First-principles data

| Compound | Symmetry | Case | Method | Height above the unrelaxed step edge [Å] | Offset from the unrelaxed step edge towards the lower terrace [Å] | Shortest N-Rh distance [Å] |
|---|---|---|---|---|---|---|
| Rh | #225 | atomic N adsorbate on the (111)-oriented surface, unreconstructed, with the B step (close-packed, with a triangular microfacet), on the vicinal (332) surface with terraces 12.3 Å wide, one N per 8.0 Å of step, with N at the step, in an hcp hollow, bonded to 1 Rh of the step's edge and 2 Rh of the terrace | PBEsol | 0.95 | -1.53 | 1.87 |